First-principles data

| Compound | Symmetry | Case | Functional | Remark | Result |
|---|---|---|---|---|---|
| bare β-Ga2O3(010) | - | surface Ga atom (bonded to 3 O, and to C of the adsorbate; 0.1 Å above the adsorbate-free surface's top heavy atom; one of 2 alike) beside reacted AlEt3 (split into C4H10Al (on Ga and O) and C2H5 (on Ga)), coverage 0.73 per nm² | r2SCAN on r2SCAN+rVV10 geometries | the surface is metastable, as it has a lower form; other products may be lower | Bader charge of Ga (ground state) 1.67 e; Bader charge of Ga (with the core hole, counting its charge) 2.02 e; range of the initial-state Ga 2p3/2 shifts over the like atoms (highest less lowest) 0.10 eV |
| the reaction SiI3OCH(CH2N(CH3)2)(CH3)* → dmap* + SiI3* on Ni/Si-terminated NiSi(010) (axes b < a < c) | - | dmap: 1-dimethylamino-2-propoxide | harmonic transition-state theory on r2SCAN+rVV10//rev-vdW-DF2 | the same calculation in rev-vdW-DF2 missed its lab check on barriers; the surface itself rearranges; the path may rise further; it probably has a faster way to split; only an estimate, as no saddle converged | log10 of the forward rate constant in s⁻¹ (200 °C) 9.7; log10 of the forward rate constant in s⁻¹ (300 °C) 10.3; log10 of the forward rate constant in s⁻¹ (400 °C) 10.7 |
| interfacial Co at coincident Mo(110)/3C-SiC(111) (Si-terminated) | - | one solute atom per 0.84 nm², matched at 6:5 surface cells, rotated by 19.5°, SiC strained by 2.3% and 0.2% | RPBE | not checked against measurements; an idealized interface, with no sites tried inside the SiC | segregation energy from a substitutional site in bulk Mo (negative if bound) (most stable site) -0.54 eV |
| zircon-type hafnium silicate | - | interstitial H next to substitutional Al on the Si site, charge +1, spin 1/2, about C1 symmetry, nucleus: Si with 4 O at 1.62 to 1.63 Å, 3.43 Å from the atom with the most spin | HSE06 | the isotropic part lacks core polarization | isotropic ²⁹Si hyperfine coupling a 2.23 MHz; axial ²⁹Si hyperfine coupling b (A∥ = a + 2b) -0.36 MHz |
| rutile cell of 16 TiO₂ formula units with 1 Ti replaced with Dy and 1 H inserted interstitially | - | lowest arrangement found, stress-free, space group P1, the ideal rutile cell's axes a ≤ b, single domain at 0 K and fixed strain | r2SCAN+rVV10 with PBEsol's Born charges and ε∞ | this method missed its lab check; the rutile cell can't hold a distortion that may lower it; the cell is polar, so this may be a frozen ferroelectric's response; undoped rutile TiO2 comes out much too soft | mean static permittivity 218; static permittivity along a 177; static permittivity along b 213; static permittivity along c 265 |
| ordered In₀.₂₅Al₀.₇₅P | P4̄3m | interstitial Si, an ordered alloy | r²SCAN | the guest may have taken a host atom's site | Bader charge of the Si atom (defect charge +4) 1.97 e; Bader charge of the Si atom (defect charge 0) -0.89 e |
| monoclinic hafnium oxide | P2₁/c | substitutional S on the O site next to substitutional Al on the Hf site, in its lowest form at each charge | DD-r2SCAN | not checked against measurements | lowest principal value of the elastic dipole (positive if it expands the crystal) (charge -1, Fermi level at the valence band top) 6.2 eV; middle principal value of the elastic dipole (positive if it expands the crystal) (charge -1, Fermi level at the valence band top) 14.3 eV; highest principal value of the elastic dipole (positive if it expands the crystal) (charge -1, Fermi level at the valence band top) 21.2 eV |
| clean Ge(100)-p(2×2) surface with asymmetric dimers | - | intact adsorbed pyrrole, coverage 0.78 per nm² | r2SCAN on r2SCAN+rVV10 geometries | - | shift of the vacuum level by the adsorbate (relative to the adsorbate-free surface) -0.60 eV |
| BN | F-43m | C on B's site next to C on B's site, charge +1, spin 1/2, about Cs symmetry, nucleus: B with 4 N at 1.55 to 1.57 Å, 2.34 Å from the atom with the most spin | DD-PBE0 on HSE06 geometries | - | isotropic ¹¹B hyperfine coupling a 22.3 MHz; axial ¹¹B hyperfine coupling b (A∥ = a + 2b) 1.80 MHz; quadrupole coupling eQVzz/h of ¹¹B 0.34 MHz; net spin on the atom (in its Voronoi cell) 0.022 electrons |
| H_i in a-In-Ge-O (In:Ge = 5:1) | - | mean over sites | HISS | a learned potential made the glass; not checked against measurements | lowest single-hop barrier (charge +1, the proton moves to another O) 0.79 eV |
| cubic scandium oxide | - | substitutional Mg on the Sc site next to substitutional F on the O site, charge 0, on the Sc site with 6 O at 2.12 Å | r²SCAN | such values missed their lab check | initial-state O 1s binding-energy shift from the perfect crystal (one atom 2.1 Å from the defect's centre) -0.24 eV; initial-state O 1s binding-energy shift from the perfect crystal (one atom 2.2 Å from the defect's centre) -0.24 eV; initial-state O 1s binding-energy shift from the perfect crystal (mean over 2 atoms 2.5 Å from the defect's centre) -0.34 eV; initial-state O 1s binding-energy shift from the perfect crystal (one atom 3.1 Å from the defect's centre) -0.34 eV; initial-state O 1s binding-energy shift from the perfect crystal (mean over 2 atoms 3.2 Å from the defect's centre) 0.12 eV; initial-state O 1s binding-energy shift from the perfect crystal (one atom 3.5 Å from the defect's centre, the lower in value of 2 sorts there) 0.04 eV |
| α-cristobalite SiO₂(101) terminated by 4.9 non-geminal single silanol groups per nm² | - | reaction O-WCl3(OH)* + H2O → O-WCl2(OH)2* + HCl (co-reactant's ligand exchange; following O-H* + WCl5 → O-WCl4* + HCl and then O-WCl4* + H2O → O-WCl3(OH)* + HCl; the grafted W is bonded to one O and one OH of the surface), 1.63 nm² cell | r2SCAN+rVV10 | - | lower bound on the transition state's imaginary frequency 42 cm-1 |
| SiMe3Cl adsorbed on graphite(0001) | - | coverage 0.77 per nm², intact | RPBE-D3//r2SCAN+rVV10 | not checked against measurements | adsorption energy (negative if bound) -0.40 eV |
| amorphous InGaZnO4 with 6.9 OH per nm² | - | band of the Ga-O stretch of OH bonded to Ga (the higher in wavenumber of 2 such; one mode per cell) at the reacting site before the step O-H* + MoO2Cl2 → O-MoO2Cl* + HCl, 1.2 nm² cell | PBEsol | not checked against measurements; one small patch, and a learned potential made the glass; rough, from few k-points | infrared intensity (per cell, summed over both in-plane directions) 82 km/mol |
| (101̄4) CoCl₂ | - | reaction Co* + 2 Cl* + Hdmae(g) → Co vacancy + CoCl(dmae)(g) + HCl(g) (dmae = 2-dimethylaminoethoxide) at a top Co atom (originally bonded to 5 Cl), 1.49 nm² cell | rev-vdW-DF2//r2SCAN+rVV10 | r2SCAN+rVV10 missed its lab check on which materials etch; its electronic state is in doubt | overall reaction energy per atom removed 1.98 eV |
| a single S adatom on Pd(100) | - | - | transition-state theory on RPBE with PBEsol's prefactor | the same calculation in r2SCAN+rVV10 missed its lab check on barriers; the program warned about an electronic state; the slab's magnetism may be an artefact | rate per path of hopping in the easiest direction (25 °C) 2e-07 s⁻¹; rate per path of hopping in the easiest direction (100 °C) 0.0016 s⁻¹; rate per path of hopping in the easiest direction (250 °C) 47 s⁻¹; rate per path of hopping in the easiest direction (400 °C) 14000 s⁻¹ |